DFT results

PBE predicts that ordered Ta0.5Nb0.5Co3 (P4/mmm, No. 123) has a lattice constant a of 3.637 Å, a lattice constant c of 7.274 Å, a density of 10.83 g/cm³ and a mean distance to the nearest neighbour of 2.570 Å.

HSE06@PBE predicts that Sr2OS (R-3m, No. 166) has a calculated band gap of 3.5 eV.

PBE predicts that InGaAlSb3 (P3m1) has a volume of 32 Å³ per atom.

PBEsol gives NiAg2GeO4 (Pmm2, No. 25) ((001)-plane biaxial strain: -1%) a lattice constant a of 2.818 Å, a lattice constant b of 3.726 Å, a lattice constant c of 8.850 Å, a density of 7.347 g/cm³, a mean distance to the nearest neighbour of 2.004 Å and a shortest distance from O to its first shell of neighbours of 1.841 Å.